Computed values

Calculations on a Ta-for-Ti substitution (Ta(Ti)) in TiAl3 (space group I4/mmm) with RPBE on r2SCAN geometries (remark: not checked against measurements) yield a solution energy of Ta relative to bulk Ta and bulk Ti of 0.22 eV.

Calculations on a Ga atom (bonded to 4 O; 3.32 Å from the defect) at interstitial H (charge -1; as H on metal; nearest metals Zn at 1.6 Å, Zn at 1.8 Å, Zn at 2.8 Å, Zn at 3.2 Å and Ga at 3.3 Å) in amorphous Ga-Zn oxide (Ga:Zn = 1:2) with DFT (r2SCAN) (remark: such values missed their lab check; a learned potential made the glass; usually not the lowest form at this charge; includes a lasting rearrangement of the glass) yield a quadrupole interaction constant C_Q of the ⁷¹Ga nucleus of 23.1 MHz and an electric-field-gradient (EFG) asymmetry η of 0.10.

With scalar-relativistic LDA, we obtain for a free pair of neutral nitrogen and krypton atoms (lowest state found, E(AB) − E(A) − E(B)) (remark: not checked against measurements) a potential energy of interaction with the atoms 1.5 Å apart of 3.891 eV, a potential energy of interaction with the atoms 1.6 Å apart of 2.717 eV, a potential energy of interaction with the atoms 1.8 Å apart of 1.753 eV, a potential energy of interaction with the atoms 2 Å apart of 1.335 eV, a potential energy of interaction with the atoms 2.2 Å apart of 0.573 eV and a potential energy of interaction with the atoms 2.4 Å apart of 0.194 eV.

Calculations on gaseous SnH3Br (name: bromotrihydridotin) with binary-encounter-Bethe (BEB) theory on Hartree-Fock orbitals with an ωB97M-V threshold (remark: not checked against measurements) yield a k_ion (Maxwellian electrons, kBT = 2 eV) of 3.2e-16 m³/s, a k_ion (Maxwellian electrons, kBT = 3 eV) of 2.6e-15 m³/s, a k_ion (Maxwellian electrons, kBT = 5 eV) of 1.7e-14 m³/s and a k_ion (Maxwellian electrons, kBT = 10 eV) of 7.8e-14 m³/s.

With rev-vdW-DF2, we obtain for Ti(CH3)2Cp2 adsorbed on Si-terminated C54-TiSi2(111) precovered with 8.8 Si per nm² (1.82 nm² surface supercell) (remark: this method missed its lab check on clean surfaces; a pose with a barely broken bond is lower; an adsorbed state may be short-lived; the search may have missed a lower arrangement of the layer) an adsorption energy, with more negative values meaning stronger binding of -0.68 eV and a change in adsorption energy relative to the clean surface (positive = weaker binding) of -0.01 eV.

Calculations on the reaction O-H* + Ru(EtCp)2 → O-Ru(EtCp)* + EtCpH (Ru(EtCp)2 = bis(ethylcyclopentadienyl)ruthenium) at a full inhibitor layer of butylphosphonic acid (bound by BuPO3H2 + OH* → PC4H10O3* + H2O; 4.5 per nm²) on hydroxylated monoclinic ZrO2(-111), with 4.5 bridging OH per nm² (1.33 nm² cell, gas at 10 Pa) with transition-state theory on HSE06-D3(BJ)//r2SCAN+rVV10 (remark: not checked against measurements; from a constrained structure, not a true saddle; the final products' energy is unknown; the reference layer relaxed to a lower form; with estimated vibrations) yield a base-10 logarithm of the per-site net rate in s⁻¹ at 150 °C, assuming no competing reactions of -115.6, a base-10 logarithm of the per-site net rate in s⁻¹ at 250 °C, assuming no competing reactions of -93.9 and a base-10 logarithm of the per-site net rate in s⁻¹ at 350 °C, assuming no competing reactions of -79.1.

With transition-state theory on r2SCAN+rVV10, we obtain for the reaction O-H* + Ru(EtCp)(NC4H4) → O-Ru(EtCp)* + pyrrole (Ru(EtCp)(NC4H4) = (ethylcyclopentadienyl)(pyrrolyl)ruthenium) on model native oxide of Cu: Cu2O(100), bridging OH coverage 5.6 per nm² (10 Pa gas pressure, 1.43 nm² cell) (remark: this method missed its lab check on sticking probabilities; a higher saddle may lie on the way) an Arrhenius activation energy of the reaction from the adsorbed state at 250 °C of 1.22 eV, a log10(ν / s⁻¹) of the reaction out of the adsorbed state at 250 °C of 12.7, a log10[k(250 °C)/s⁻¹] for the adsorbed precursor state reacting of 0.9, a log10(k_−1/s⁻¹) for the reverse step at 250 °C of 10.4 and a base-10 logarithm of the reactive sticking coefficient, 250 °C of -6.7.

Calculations on tricarbonyl(2,3-dimethylbutadiene)ruthenium adsorbed on Mo(110), with half a layer of O in threefold hollows (2×1) (coverage 0.89 × 10¹⁴ cm⁻², molecular state) with rev-vdW-DF2 (remark: not checked against measurements; at best metastable, as a reacted form is lower in r2SCAN+rVV10) yield an Ead (negative values indicate attraction to the surface) of -1.36 eV.

With DFT (r2SCAN), we obtain for an isolated 3.13 nm thick (001) slab of MoSi2 (space group I4/mmm) (24-atomic-layer slab, both surfaces Si-terminated, unrelaxed spacing of 1.29 Å to the subsurface Mo layer, T = 300 K, transport along [110]) (remark: not checked against measurements) a ballistic conductance normalised to width of 6.95 G₀/nm, an area-specific ballistic conductance G_bal/A of 0.172 ×10¹⁵ S/m², a ratio of ballistic conductance per cross-sectional area to that of the bulk of 1.53 and a σ/σ_bulk in the constant relaxation time approximation with τ = τ_bulk of 1.38.

With r2SCAN+rVV10, we obtain for SnBr4 bound to hydroxylated α-Al2O3(0001), areal density of bridging OH 15.3/nm² (coverage 0.73 × 10¹⁴ cm⁻², molecular state) (remark: a bond of the surface opens) a shortest Sn_ads–O_surf bond distance of 2.08 Å, a smallest H-acceptor separation among surface-donated O-H···Br hydrogen bonds of 2.32 Å and a largest Br-Sn bond length change upon adsorption of 0.147 Å.

Calculations on the reaction OH(surface) + 1/2 Cl2(g) → Cl(surface) + 1/2 O2(g) + 1/2 H2(g) on bixbyite Y2O3(111) with 3.1 bridging OH nm⁻², after Cl substitution of 0.5 OH nm⁻² (surface unit cell of 1.94 nm²) with rev-vdW-DF2//r2SCAN+rVV10 (remark: not checked against measurements) yield a cumulative average reaction energy up to this coverage, starting from zero of 0.57 eV.

Calculations on a Sn-for-Si substitution (Sn(Si)) in alpha-quartz SiO2 (spin state with total moment 0 μB for defect charge 0 and 1 μB for defect charge -1) with DFT (r2SCAN) (remark: the same atoms are lower as another defect) yield a mass-weighted atomic displacement between the relaxed 0 and -1 charge states of 6.21 amu^½ Å and a maximum displacement of any atom between the q = 0 and q = -1 geometries of 0.78 Å.

Calculations on a free pair of neutral zirconium and tin atoms (lowest state found, E(AB) − E(A) − E(B)) with scalar-relativistic MP2 (remark: not checked against measurements) yield a potential energy of interaction with the atoms 0.4 Å apart of 5517.4 eV, a potential energy of interaction with the atoms 0.5 Å apart of 2894.8 eV, a potential energy of interaction with the atoms 0.6 Å apart of 1674.9 eV, a potential energy of interaction with the atoms 0.7 Å apart of 993.6 eV, a potential energy of interaction with the atoms 0.8 Å apart of 590.4 eV and a potential energy of interaction with the atoms 0.9 Å apart of 363.6 eV.

With a collision-limit estimate on ωB97M-V//PBE0-D3(BJ) with Lindemann falloff, we obtain for the gas-phase reaction Pt(acac)2 → Pt(CH3C(O)CHCO)(acac) + CH3 (acac: acetylacetonate) (remark: not checked against measurements) a lg(k_upper / s⁻¹) at 300 °C, 100 Pa of N2 of -10.8.

With LAK + Landauer transport, we obtain for the Si-decorated Σ3(111)/[1-10] coherent twin GB in fcc-Ir (substitutional solute on the Ir site, 5.21 atoms nm⁻²) (remark: the same calculation in r2SCAN missed its lab check on pure metals' clean boundaries; may not be converged) a change in specific resistance relative to the clean grain boundary of 0.414 fΩ m², an areal resistance of 0.513 fΩ m², a mean reflection coefficient for electrons of 48.8 % and an area-normalized Landauer conductance of 0.9501 ×10¹⁵ S/m².

Calculations on an extra Ru atom in borophosphosilicate glass with 3 B and 2 P per 14 Si (average of the lowest-energy sites of the cells) with PBEsol on r2SCAN geometries (remark: not checked against measurements; the glass is a bond-switching model) yield a (2+/1+) thermodynamic transition level above the valence band edge of 1.37 eV, a (1+/0) thermodynamic transition level above the valence band edge of 2.20 eV and a (0/1-) thermodynamic transition level above the valence band edge of 3.38 eV.

With DFT (r2SCAN), we obtain for the (-111) twin grain boundary of β-Ga2O3 (remark: not checked against measurements) a work of separation from the relaxed surface energies of the pristine crystal of 1.96 J m⁻² and a bulk cleavage energy on the grain boundary planes of 3.08 J m⁻².

With PBEsol on rescaled r2SCAN geometries, we obtain for an O interstitial (O(i)) in Ni2Al3 (space group P-3m1) (most stable site, O next to 4 Al, host Ni displaced off the lattice sites, O taken from O2 gas) (remark: not checked against measurements) a heat of solution without zero-point correction of -2.52 eV and a solution energy with zero-point vibrational energy (ZPVE) evaluated at the r2SCAN level of -2.50 eV.

Calculations on the band of the Si-H stretch of SiH2 bonded to two Si (2 modes per cell) at the reacting site after the step Si2H6(g) → Si2H5* + H* (at the two atoms of one dimer (bare Si and bare Si)) on clean Si0.75Ge0.25(001)-2×1 (2.4 nm² cell) with r2SCAN+rVV10 (remark: the product may have lower forms) yield a harmonic wave number of the lowest-energy mode in the band of 2173 cm⁻¹, a harmonic wavenumber of the highest mode in the band of 2205 cm⁻¹, a ν̃_harm (E ⊥ surface) of 2191 cm⁻¹ and a harmonic IR band position for light polarized parallel to the surface of 2182 cm⁻¹.

Calculations on wz-AlN:Be,Zr with 8.33% Be and 8.33% Zr as percentages of all cation sites (cell and ions relaxed to zero stress, single Al40Be4Zr4N48 SQS cell) with DFT-PBEsol yield a piezoelectrically stiffened longitudinal sound velocity along the c axis of 9.55 km s⁻¹.

Calculations on a 5-layer stack of BN in Ab Ba Ac Ba Ab stacking (stacking written from the bottom layer up, anion sites capitalized) with rev-vdW-DF2 with spin-orbit coupling (remark: not checked against measurements) yield a valence band edge Ev relative to the upper vacuum level (at fractional position 0.95 along the line from Γ to K) of -6.038 eV, a layer-resolved VBM weight (layer 1, numbered bottom to top) of 32 %, a layer-resolved VBM weight (layer 2, numbered bottom to top) of 18 %, a layer-resolved VBM weight (layer 3, numbered bottom to top) of 0.00 %, a layer-resolved VBM weight (layer 4, numbered bottom to top) of 18 % and a layer-resolved VBM weight (layer 5, numbered bottom to top) of 32 %.

With r2SCAN+rVV10, we obtain for single Na atom on unsupported 1H-phase MoTe2 monolayer with one substitutional O at an upper-face Te site (remark: not checked against measurements; a lower path may be missing) an energy barrier for penetration through the sheet from above, measured from the landing site of 4.22 eV and a ΔE‡ for upward passage through the sheet, relative to the landing site on the lower face of 3.63 eV.

With DFT (r2SCAN), we obtain for a Ge-for-Ga substitution (Ge(Ga)) in ZnInGaO4 (space group R3m) (ordered host, defect in charge state +1) an on-site force constant of Ge along the softest direction of 26.0 eV/Å², an on-site force constant of Ge along the intermediate principal axis of 32.6 eV/Å² and an on-site IFC of Ge (stiffest axis) of 32.6 eV/Å².

Calculations on the reaction Si-O + H2O → Si-OH + H-O of one molecule with one Si-O bond in Na2Si2O5 glass (local environment of one typical 1.63 Å bond: 4 O around the attacked Si, 2 Si and 1 Na around the leaving O, whose remaining bonds make 117° and 122° with that bond) with transition-state theory on r2SCAN+rVV10 (remark: not checked against measurements; a learned potential made the glass; other bonds change too; the highest of 2 saddles; includes the molecule's move from another atom, where it may react more easily; rough, as the saddle's unstable mode wasn't resolved; a higher saddle may lie on the way; no tunnelling or back reaction) yield a log10 prefactor (s⁻¹, incl. ZPE term, 25 °C) of 12.8, a log10 prefactor (s⁻¹, incl. ZPE term, 400 °C) of 12.5 and a log10 prefactor (s⁻¹, incl. ZPE term, 900 °C) of 12.4.